First-principles data

At the DD-RSH-CAM with spin-orbit coupling level, Bi(N3)3 (P-1) shows a calculated energy by which the lowest direct gap exceeds the band gap with the DD-RSH-CAM functional of 0.04 eV. At the DFT-r2SCAN level, NaAgO (#139) shows a magnetic moment per atom of 0.0 Bohr magnetons per atom. At the DFT-r2SCAN level, NaRuAs (#129) shows a magnetic moment per atom of 0.0 Bohr magnetons per atom. According to r2SCAN+rVV10, Cs₃CuS₂ (#167) has a shear modulus of 5 GPa and a Young's modulus E of 14 GPa. At the DFT-r2SCAN level, SiSeS (#14) shows a clamped-ion permittivity ε_∞ computed with the r2SCAN functional of 4.75. At the the study of a defect (r2SCAN, against HSE06's band edges) level, N_O in calcium zinc oxysulfide (#186) shows a formation energy of the defect with the Fermi level at mid-gap, under growth conditions that favour it of 2.72 eV. At the r2SCAN+rVV10 level, Sn₂Te₂Se (#62) shows a shear modulus of 14 GPa and a Young's modulus E of 35 GPa. At the DFT-r2SCAN level, MgTi4N5 (I4/m) shows a calculated density of 5.01 g cm⁻³, an energy above the lowest-energy combination of other phases of -2 meV per atom, a cohesive energy of 6.25 eV atom⁻¹ and a D(E_F) of 0.26 per eV per atom. According to r2SCAN+rVV10, YMg₄Pd (#63) has a surface energy weighted by Wulff facet area fractions of 1.058 J m⁻², an area fraction of the dominant facet family in the Wulff shape of 23 %, a flatness of the Wulff construction of 1.06, a crystal elongation from the Wulff construction of 1.04, a degree of sphericity of the equilibrium crystal habit of 0.96 and a formation energy of a 5-nanometer particle of -0.130 eV atom⁻¹. At the DFT-r2SCAN level, a (100)-oriented surface of spinel MgRh₂O₄ (#227) shows an E_surf of 1.7 J m⁻². According to DFT-HSE06, CsAg2BiS3 (P21/c) has a calculated E_gap of 1.7 eV. According to DFT-r2SCAN, W₂₃Rh₄₈Al (#6) (non-spin-polarized) has a volume of 14 Å³ per atom. According to DFT-r2SCAN, Tm₃Y₂Pt₄ (#14) has a bulk modulus K of 102 GPa. At the r2SCAN+U+rVV10 level, Li3CuF6 (R-3) (remark: the magnetic order is undecided) shows a max. atomic moment of 1.23 Bohr magnetons, a saturation magnetization of 0.00 T and an energy by which FM order is favored over the best competing order of -1 meV per magnetic atom. At the RPBE level, a (121)-oriented surface of Ba₃In₄Bi₄ (#71) (remark: on (121), next to Ba) shows a dissociation barrier of adsorbed CO₂ (RPBE) of 1.49 eV, a RPBE activation energy for CO₂ dissociation from the gas phase of 1.271 eV, a RPBE dissociative adsorption energy of CO₂ (adjacent fragments) of 0.91 eV and a RPBE transition-state energy for CO₂ dissociation of 1.27 eV. According to DFT-r2SCAN, Y₂ZnGa₃ (#156) has a magnetic moment per atom of 0.0 Bohr magnetons per atom. At the r2SCAN+rVV10 level, Ti₇Sn₄ (#166) shows a max. atomic moment of 0.69 Bohr magnetons, a saturation magnetization of 0.00 T and a magnitude of the spin polarization at the Fermi level of 0.00 %. At the DFT-HSE06 level, Ba₃Si₆O₁₂N₂ (#147) shows a magnetic moment per atom of 0.0 Bohr magnetons per atom. According to DFT-r2SCAN, Fe2Co2Al (R-3m) has a volume of 12 Å³ per atom. According to the study of doping limits (r2SCAN, against HSE06's band edges), normal spinel magnesium aluminate has a CBM energy minus n-type Fermi-level pinning energy of 1.14 eV and a p-type doping limit above the VBM of 2.44 eV. At the r2SCAN+U level, Y24Cu7CoO48 (P-1) shows an E_f of -3.1 eV atom⁻¹. At the DFT-r2SCAN level, Fe₅B₂ (#15) shows a magnetic moment per atom of 1.7 Bohr magnetons per atom. According to DFT-HSE06, AgGaAl4S8 (P-42m) has a calculated minimum direct energy gap of 3.28 eV, a calculated electronic band gap E_g with SOC included of 3.02 eV, a calculated density of 2.93 g cm⁻³ and an energy above the lowest-energy combination of other phases of 22 meV per atom. At the RPBE level, a (011̄1)-oriented surface of GaGeSb (#164) (remark: relaxed again to a volume 9% larger than its try's) shows a ΔE_H (RPBE) of -0.36 eV. According to revTPSS, B19 MoIr (#51) has an E_f of -0.3 eV atom⁻¹. At the DFT-HSE06 level, Sr₂₃NiNb₄O₃₂ (#1) shows a calculated E_gap of 1.2 eV. At the DFT-r2SCAN level, Zr₄AlSnC₂ (#187) shows a magnetic moment per atom of 0.0 Bohr magnetons per atom. According to DFT-r2SCAN, Gaᵢ in alpha-niobium dioxide (#88) has a partial atomic volume of a single added Ga atom of 7.6 Å^3 and a net cell magnetic moment change ΔM for one added Ga atom of 1 Bohr magnetons. At the DFT-r2SCAN level, Hᵢ in Ca₂Nd₂FeNb₃O₁₄ (#13) (remark: 4f moments left out) shows a partial atomic volume of a single added H atom of 6.8 Å^3 and a net cell magnetic moment change ΔM for one added H atom of 0.04 Bohr magnetons. According to DFT-r2SCAN, CoAl₆Si₂ (#189) has a magnetic moment per atom of 0.0 Bohr magnetons per atom. According to DFT-HSE06, Sr₃Zr₂O₇ (#68) has a volume of 15 Å³ per atom. At the an optimally tuned hybrid with spin-orbit coupling level, Zn₂SiSe₄ (#121) shows a calculated E_gap of 3.8 eV.